First-principles data

Crystal & Symmetry & Functional & Bulk modulus under hydrostatic pressure [GPa] \\
\hline
Y$_2$Mn$_3$Cu & R$\bar{3}$m, no. 166 & r2SCAN+rVV10, under hydrostatic pressure & 63 \\
Ag$_2$AcBS$_4$ & I$\bar{4}$2m, no. 121 & r2SCAN, under hydrostatic pressure & 75 \\
NaAu$_2$P$_3$ & C2/c, no. 15 & r2SCAN+rVV10, under hydrostatic pressure & 52 \\
BaPb(CO$_3$)$_2$ & Pm, no. 6 & r2SCAN+rVV10, under hydrostatic pressure & 40 \\
KSc$_2$PS$_2$ & R$\bar{3}$m, no. 166 & r2SCAN+rVV10, under hydrostatic pressure & 66 \\
Cs$_2$HgSiF$_6$ & Fm$\bar{3}$m, no. 225 & r2SCAN, under hydrostatic pressure & 22 \\
cubic CsCaBr$_3$ & - & r2SCAN+rVV10, under hydrostatic pressure & 24 \\
Rb$_4$PdC$_{16}$Cl$_6$ & Cm, no. 8 & r2SCAN+rVV10, under hydrostatic pressure & 23 \\
ordered Rb$_{0.875}$Li$_{0.125}$C$_6$Cl & Pm, no. 6 & r2SCAN+rVV10, under hydrostatic pressure & 32 \\
Ca$_3$BN$_3$ & P4/mmm, no. 123 & r2SCAN, under hydrostatic pressure & 88 \\
CuMg$_2$GaS$_4$ & I$\bar{4}$, no. 82 & r2SCAN+rVV10, under hydrostatic pressure & 73 \\
BaGe$_2$S$_5$ & Cm, no. 8 & r2SCAN+rVV10, under hydrostatic pressure & 32 \\